- pentatitanium trisilicide (Ti5Si3) in P63/mcm, vacancy-assisted Ni migration, occupying the Ti lattice site, associated with a missing Ti atom: r2SCAN (remark: a lower electronic state may exist) μ(Ni) in the lowest-energy state 0.02 Bohr magnetons, relaxation volume in the lowest-energy state -14.0 Å³, minimum Ni-Si distance in the ground state 2.52 Å, minimum Ni-Ti distance in the ground state 2.57 Å
- rhodium (Rh) in Fm-3m, solute Ni on the (111) surface, Ni substituting for a mid-terrace surface Rh atom on unreconstructed vicinal (332), close-packed B-type steps (triangular microfacet), terrace width 12.3 Å, one Ni per 8.0 Å of step: LDA on rescaled PBEsol geometries magnetic moment on the Ni atom 0.0 Bohr magnetons
- Ti2N in P42/mnm, Ni migration by the interstitial mechanism: r2SCAN μ(Ni) in the lowest-energy state 0.0 Bohr magnetons, relaxation volume in the lowest-energy state 9.4 Å³, minimum Ni-Ti distance in the ground state 2.19 Å, minimum Ni-N distance in the ground state 2.64 Å